an O vacancy holding two H in amorphous InGaZnO4 (cooled at 3 K/ps) / DD-PBE0 (remark: a learned potential made the glass; not checked against measurements; in r2SCAN it would probably ionise first at some sites) / spread (1σ) over sites in the smallest single-hop diffusion barrier of H among the cations, charge state 0 0.34 eV / site-to-site standard deviation of the lowest single-hop barrier from two metal-bound H atoms to one metal-bound H and a hydroxyl group in charge state 0 0.45 eV / site-to-site SD of min. single-hop barrier (2 metal-bound H → H2, charge 0) 0.16 eV